With r²SCAN, we obtain for an O atom (bonded to 2 In and 1 Ga; 2.97 Å from the defect) at an O vacancy with one H 2.7 Å away (charge -1; as H on metal; the missing O was bonded to 1 In and 2 Ga; the metals nearest to the vacant site are Ga at 0.8 Å, In at 2.3 Å, Ga at 2.8 Å, Ga at 3.2 Å and Ga at 3.5 Å) in non-crystalline In-Ga oxide of metal composition In:Ga = 1:2 (remark: such values missed their lab check; a learned potential made the glass; metals trap two of the electrons, and in HSE06 such forms are almost never as stable as charge +1; the sign means little, as η is near 1) a ¹⁷O quadrupolar coupling constant C_Q of 4.68 MHz and a η (EFG) of 0.99.
With LAK on r2SCAN geometries, we obtain for an O atom (bonded to 3 Ga; 3.50 Å from the defect) at an O vacancy (charge +2; the missing O was bonded to 2 In and 2 Ga; nearest metals Ga at 1.7 Å, Ga at 2.2 Å, In at 2.5 Å, In at 2.9 Å and Ga at 3.1 Å) in non-crystalline In-Ga oxide of metal composition In:Ga = 1:5 (remark: such values missed their lab check; a learned potential made the glass; includes a lasting rearrangement of the glass) a ¹⁷O quadrupolar coupling constant C_Q of 4.44 MHz.